DFT results

r²SCAN predicts that a V_{Al}× center in intermetallic NaAg8Al4 in I4/mmm, #139 (Al-rich regime) has a formation enthalpy of 1.1 eV.
r²SCAN gives the (111) face of Nb4WSi3 (niobium tungsten silicide) in I4/mcm, #140 a surface energy γ of 2.6 J/m2.